{"compound": "O vacancy with 2 added H atoms near the amorphous HfO₂/amorphous In₂O₃ interface", "system": "at a depth of 0.0 Å in amorphous HfO₂ from interface 1", "method": "TASK", "remark": "one site in one model; the glass itself may hold the carrier; the passivant doesn't stay bonded at the defect; a nearby site is lower; a lower state of another sort isn't counted; its depth differs with its charge; the same calculation in HSE06 missed its lab check", "+4/+2 CTL referenced to the VBM of amorphous In₂O₃ [eV]": 1.89}